Calculated properties

Hf (P6_3/mmc, hexagonal), cleavage fracture on (10-11) planes, cleaved between atomic layers spaced 2.02 Å apart
functional: r2SCAN
remark: not checked against measurements; r2SCAN probably overstates the clean faces' magnetism
relaxed work of separation W_sep in the 1×1 surface cell (both surfaces combined): 3.94 J/m^2
unrelaxed work of separation (both surfaces combined): 4.06 J/m^2
critical cleavage stress σc for rigid separation: 18.3 GPa
displacement jump at peak traction: 0.6 Å
rigid W_sep per broken bond: 0.66 eV

bond scission in adsorbed SiHCl yielding SiH* + Cl* on the Si/Ti-terminated (131) plane of the C54 polymorph of TiSi2 (Miller indices for a < b < c)
functional: r²SCAN+rVV10//rev-vdW-DF2
remark: not checked against measurements
ΔE_rxn (species adsorbed separately): -0.56 eV

V_O defect in the interface region of Si4O5N2 on Si(001), 4.7 Å into the amorphous Si4O5N2 from interface 1, total charge 0, reaction: among the atoms of Si-Si + HF, a step that breaks F-H and forms Si-H and Si-F
functional: HSE06
remark: one path at one site in one model; a more direct path may be much lower; the start is hardly a minimum; the reactants have a lower arrangement; not checked against measurements
ETS − EIS: 0.00 eV

amorphous InGaZnO4 quenched at 3 K/ps, O atom (neighbours Zn at 1.97 Å (which has 4 O), In at 2.15 Å (5 O), In at 2.18 Å (3 O), Zn at 2.27 Å (5 O); 3.51 Å from the defect) at an O vacancy holding one H (charge -1; as H on metal; the missing O was bonded to 1 In, 1 Ga and 1 Zn; nearest metals Ga at 1.6 Å, In at 1.9 Å, Zn at 1.9 Å, Ga at 3.2 Å and In at 3.5 Å)
functional: r2SCAN
remark: not checked against measurements; a learned potential made the glass; metals trap two of the electrons, and in HSE06 such forms are almost never as stable as charge +1; includes a lasting rearrangement of the glass; without the cell's charged background, about 0.2 eV higher per unit of positive charge; with the core hole its sign may differ
initial-state ΔBE(O 1s) vs. the O mean in the defect-free film: -0.20 eV
O 1s binding energy shift in the initial-state approximation, relative to the same atom without the defect: -0.47 eV

reaction MoO2F2* + Si* → MoO2F* + SiF* on Mo(110) precovered with 10.7 Si per nm², in-plane cell area 1.12 nm²
functional: harmonic transition-state theory on RPBE//rev-vdW-DF2
remark: the surface itself rearranges; an adsorbed state may be short-lived; may be too fast, as any rise to the separated fragments isn't counted
common logarithm of the rate constant of the forward reaction in s⁻¹ per site, at 200 °C and unit coverages: 6.5
common logarithm of the rate constant of the forward reaction in s⁻¹ per site, at 300 °C and unit coverages: 7.5
common logarithm of the rate constant of the forward reaction in s⁻¹ per site, at 400 °C and unit coverages: 8.2

t-phase (P42/nmc) Hf0.5Zr0.5O2(100) capacitor with shorted top and bottom Ru(0001) electrodes, 8 cation planes thick, ordered alloy, clamped to the polar phase's lattice, pseudocubic indices, fourfold axis in the plane along the polar phase's long axis, hcp Ru strained to fit the film, abrupt single-domain model, at the narrower of its two interfaces
functional: r²SCAN+rVV10
remark: not checked against measurements; the electrode is strained by up to 5.9%; the film reconstructed here
distance between the film's outermost cation plane and the first electrode plane: 2.80 Å
buckling of the interfacial electrode plane: 0.24 Å
area-normalized Bader charge of the adjacent half-electrode: 0.09 e/nm²
average net charge on the film's outermost oxygen atoms from Bader analysis: -1.18 e
greatest out-of-plane protrusion of the film's O atoms past its interfacial cation layer: 1.34 Å

bare CoSi2(111), ending in a Si-Co-Si trilayer, ordered monolayer of the amine C12H27N (R-NH2 → RNH2*, R = dodecyl), 2-molecule cell, 5.47 molecules/nm²
functional: rev-vdW-DF2
remark: not checked against measurements
Φ_bare: 5.31 eV

PtAl2 (Fm-3m, cubic), interstitial carbon (C_i) diffusion, at the energy minimum C displaces one Pt atom and sits on its lattice site
functional: RPBE + harmonic transition-state theory on rescaled r²SCAN geometries and vibrations
remark: not checked against measurements; the lowest interstitial has a host atom off its site, which may take a high barrier to reach; in the undisturbed crystal it would dissolve less, bind to vacancies more strongly and perhaps move faster
log10 of the diffusion coefficient in m²/s at 100 °C: -24.0
log10 of the diffusion coefficient in m²/s at 400 °C: -16.6
log10 of the diffusion coefficient in m²/s at 800 °C: -13.1
diffusion Ea (local Arrhenius slope, 400 °C): 1.23 eV
log10 of the diffusion pre-exponential factor D0 (m²/s) at 400 °C: -7.3